DFT results

Task: estimate the G0W0@r2SCAN (with r2SCAN's spin-orbit coupling added) result for monoclinic Li₄CdP₂ (space group Cc).
Answer: calculated smallest direct gap from G0W0 with spin-orbit coupling 2.10 eV and smallest vertical gap minus band gap by single-shot GW including spin-orbit effects 0.00 eV

Task: estimate the the spin-polarised Bethe-Salpeter equation (on G0W0's levels from HSE06) result for tetragonal Pb₂TiVO₆ (space group P4mm).
Answer: lowest ligand-field (d→d) transition energy in the Bethe-Salpeter approach 1.19 eV

Q: What does r2SCAN+rVV10 give for the rhombohedral BiMgSe₂ (0001) surface (space group R3̄m) (remark: perhaps lowered by a distortion)?
A: The E_surf is 0.3 J/m2.

Q: What does r2SCAN+rVV10 give for cubic Pb₃MgS₄ (space group Pm3̄m)?
A: The calculated band-gap energy is 0.2 eV.

Q: What does DFT-r2SCAN give for the rhombohedral LuMgGaO₄ (112̄0) surface (space group R3m)?
A: The E_surf is 1.3 J/m2.

Q: What does r2SCAN's bands fitted to HSE06's (with spin-orbit coupling) give for tetragonal LiCu₂VO₄ (space group I4̄2m) (temperature: 600, bands: hse06, carriers: holes, doping: 19)?
A: The band gap used in the calculation (HSE06 with spin-orbit coupling) is 2.30 eV.

Q: What does DFT-HSE06 give for monoclinic Al₂GeO₅ (space group C2/c)?
A: The calculated band-gap energy is 6.3 eV.

Q: What does DFT-r2SCAN give for orthorhombic Li₃MgHf₁₂N₁₆ (space group Amm2)?
A: The minimum plasma energy over polarizations is 1.66 eV, the ωp,mid/ωp,max (principal values) is 1, the α_sol (flat surface) is 45 %, the daylight transmittance at a film thickness of 10 nm is 79 %, the −ε1/ε2 at 633 nm is 1.01 and the reflectance at 633 nm is 62 %.

Task: estimate the DFT-r2SCAN result for ThSn2O6 (space group Pca21).
Answer: average volume per atom 13 A^3/atom

Task: estimate the DFT-r2SCAN result for LaTh3C2N2 (space group R-3m).
Answer: density 9.83 g/cm^3, energy above the convex hull of competing phases 11 meV per atom, E_coh per atom 6.87 eV per atom and density of states at the Fermi level 0.25 per eV per atom

Task: estimate the r2SCAN+rVV10 result for orthorhombic Pb₁₂Bi₂Se₁₅ (space group Cmcm).
Answer: density 8.09 g/cm^3, energy above the convex hull of competing phases 10 meV per atom and E_coh per atom 3.48 eV per atom

Q: What does Boltzmann transport with scattering in proportion to the density of states (r2SCAN's bands fitted to HSE06's, with spin-orbit coupling) give for orthorhombic Ac₂BiO₂ (space group Cmce) (temperature: 300, bands: hse06)?
A: The undoped Seebeck coefficient at room temperature (scattering rate proportional to the DOS) is 246 μV/K.